Simulation summary

We ran PBE0-D3(BJ)/SMD//B3LYP-D4 on the aqueous-phase oxidation of InCl₂(H₂O)-PH₂ (a model cluster for InP) with Br₂ at the In-P bond (3 more waters included explicitly, 1 mol dm⁻³ etchant, oxidation proceeds stepwise) (remark: this method missed its lab check; includes the metal's uptake of water; the metal may hold too few waters) and found that its ΔG of the reactant complex vs. separated reactants (25 °C) is 10.1 kJ mol⁻¹, its Gibbs energy of the intermediate relative to the separated reactants (with the bond whole and no new group other than water on the metal after the oxidant has split, 25 °C) is -155.9 kJ/mol and its Gibbs free energy of the product complex relative to the separated reactants at 25 °C is -234.9 kJ mol⁻¹.